Computed values

Within ωB97X-D3(BJ), the gas-phase ligand exchange ScBr3 + GeH4 → ScHBr2 + GeH3Br is found to have a bond length r(Sc–Br) (reactant 1, reacting bond) of 2.41 angstrom, a Mayer bond order of the first reactant's reacting scandium–bromine bond of 1.12, a first reactant's Hirshfeld charge on scandium of 0.59 e, a length of the reacting Ge–H bond in the second reactant of 1.53 angstrom, a Ge-H Mayer BO (reacting bond, reactant 2) of 0.96 and a germanium partial charge in reactant 2 (Hirshfeld scheme) of 0.24 e.